{"compound": "Na2CdSn", "space_group": "P63/mmc", "system": "r2SCAN structure", "method": "r²SCAN + spin-orbit coupling + Boltzmann transport with a constant mean free path", "remark": "not checked against measurements; its Fermi surface is small, so slight doping could change this greatly", "orbital magnetoresistance with the field perpendicular to the current (three-axis average, field × mean free path = 100 T nm) [%]": 3.1, "orbital magnetoresistance with the field perpendicular to the current (three-axis average, field × mean free path = 1000 T nm) [%]": 180, "longitudinal orbital MR (three-axis average, field × mean free path = 100 T nm) [%]": 0.056, "longitudinal orbital MR (three-axis average, field × mean free path = 1000 T nm) [%]": 0.79}